* InGaZnO4 in a low-density amorphous state at 5.53 g/cm³, Ga atom (with a share of the trapped electrons; neighbours O at 1.87 and 2.03 Å; nearest metal Zn at 2.53 Å; 3.81 Å from the defect) at interstitial H (charge -1; as a hydroxyl; nearest metals Ga at 2.2 Å, Zn at 2.4 Å, In at 2.7 Å, Ga at 2.8 Å and Zn at 2.9 Å): HSE06 on r2SCAN geometries (remark: such values missed their lab check; a learned potential made the glass; metals trap two of the electrons, and in HSE06 such forms are almost never as stable as charge +1; includes a lasting rearrangement of the glass; the sign means little, as η is near 1) NQCC C_Q for Ga-71 45.2 MHz, quadrupolar asymmetry 0.98